Formula & Space group & Theory & m$_{e}$* [mₑ] \\
\hline
Sr$_{8}$P$_{5}$Br & I$\bar{4}$ & r²SCAN+rVV10 & 0.64 \\